binary-encounter-Bethe (BEB) theory on G0W0 levels//ωB97X-D3(BJ) gives gaseous CoOI2 (name: diiodooxocobalt) (remark: not checked against measurements; a ground state's spin is unsure) a maximum total electron ionization cross section σ_max of 14.6 Å² and an E(σ_max) for electron-impact ionization of 71 eV.
LAK on r²SCAN+rVV10 geometries gives S-doped 2H-WSe2 (P63/mmc, 6.25% of Se sites substituted, 2.0×10²¹ cm⁻³) (bulk layered structure, periodically repeated neutral impurities, r2SCAN+rVV10 lattice of the pure host, spin-orbit coupling not included) (remark: the same calculation in HSE06 missed its lab check) a calculated doping-induced band gap change between the host-like band edges of -0.003 eV.
rev-vdW-DF2 predicts that Al(CH3CH(CH2)CH3)(Me-amd) adsorbed on Al/Cu-terminated η2-CuAl(001) (axes b < c < a) (Me-amd: N,N'-dimethylacetamidinate) has an Al-N bond length of the adsorbed species of 1.97 Å and a longest C-N bond length in the adsorbate of 1.55 Å.
RPBE predicts that a single In adatom at an A step (with a square microfacet) of Al(111) (remark: the same calculation in r2SCAN+rVV10 missed its lab check on barriers) has a terrace hopping barrier, upper terrace of 0.021 eV, a hop barrier for an adatom attached at the step's foot, moving along the step of 0.166 eV, a step-down diffusion barrier via the hopping mechanism, relative to the upper-edge site of 0.136 eV, an ES barrier for descent by hopping, E_saddle(step) − E_saddle(terrace) of 0.082 eV, an activation energy for step descent via the exchange mechanism, starting at the upper edge of 0.261 eV and a ΔEES for the exchange mechanism, ETS(descent) − ETS(terrace) of 0.207 eV.
DFT (r2SCAN) gives indium(III) arsenide (InAs) (space group F-43m) (compressive loading in the [100] direction, uniaxial stress state) a transverse strain along [010] at 12% compressive strain of 4.8 %, a transverse strain along [010] at 14% compressive strain of 5.6 %, a transverse strain along [010] at 16% compressive strain of 6.5 %, a transverse strain along [010] at 18% compressive strain of 7.4 %, a transverse strain along [010] at 20% compressive strain of 8.3 % and a transverse strain along [010] at 22% compressive strain of 9.2 %.
PBEsol on r²SCAN geometries predicts that the ruthenium interstitial in trinickel silicide (Ni3Si) (space group Pm-3m) (remark: not checked against measurements; it pushes an atom of Ni off its site) has an E_sol(Ru) vs. bulk Ru of 4.47 eV.
r²SCAN+rVV10//rev-vdW-DF2 predicts that C2H5 adsorbed on Rh(111) precovered with 1.3 hfac per nm² (1.57 nm² cell, hfac: hexafluoroacetylacetonate) (remark: the same calculation in rev-vdW-DF2 missed its lab check on clean surfaces; the slab's lower magnetic state isn't used) has a reaction energy of formation from gaseous CH4 and gaseous H2 of 0.76 eV.
hybrid DFT (HSE06) gives near-interface V_Al, SiO2 on the polar faces of Al0.25Ga0.75N (0.6 Å into the Al0.25Ga0.75N from interface 1, the metal face, (0001), of Al0.25Ga0.75N against SiO2, at a site bonded to 3 N + 1 O) (remark: one site in one model; one charge is only metastable; the defect moves or rebonds away from this site; includes a wider rearrangement of the stack; not converged with the cell's size; this method missed its lab check) an optical (vertical) defect level for charge +4 → +3, referenced to the valence band edge of Al0.25Ga0.75N of 0.81 eV, an E_relax after vertical transition (+4 → +3) of 0.87 eV, an optical (vertical) defect level for charge +3 → +4, referenced to the valence band edge of Al0.25Ga0.75N of -0.63 eV, an E_relax after vertical transition (+3 → +4) of 0.57 eV and a mass-weighted structural difference between the equilibrium geometries in charge states +4 and +3 of 3.7 amu^½ Å.
optB88-vdW//rev-vdW-DF2 gives the reaction IrF6* → IrF5* + F* on Ir(211) precovered with 5.5 H per nm² (1.09 nm² cell) (remark: the same calculation in rev-vdW-DF2 missed its lab check on clean surfaces' barriers; it binds differently on the clean surface) a TS energy shift, covered minus clean surface, gas-referenced of 1.14 eV.
RPBE//r²SCAN+rVV10 gives the etch step *GaBr + Br2(g) → *GaBr-Br + Br (on 1 As), where Br is shared with Ga (Br2 splitting its Br-Br bond; once the site has reacted with 1 Br2) on bare GaAs(110) (1.35 nm² cell) (remark: not checked against measurements) an energy change on adsorption of the intact reactant (negative if bound) of -0.23 eV and an E(product) − E(separated reactants) of -0.85 eV.
LDA on r²SCAN+rVV10 geometries gives an m-ZrO2 (-111) slab in vacuum (P21/c, 6 cation layers) (with 2 H2O taken up on each face, doped with 2 N for O and 1 O vacancy per 44 Å² cell, dopants in the second cation layer) (remark: not checked against measurements; sensitive to the arrangement of H) an E_vac offset change vs. undoped film (dopant-side face − far face) of 0.21 eV.
CCSD(T)//ωB97X-D3(BJ) gives the gas-phase protolysis Pt(CH3O)Cl(CO)2 + CH3OH → Pt(CH3O)2(CO)2 + HCl (remark: the same calculation in ωB97M-V missed its lab check on transition metals' reaction enthalpies) a ΔrH(298 K) of 75.8 kJ/mol.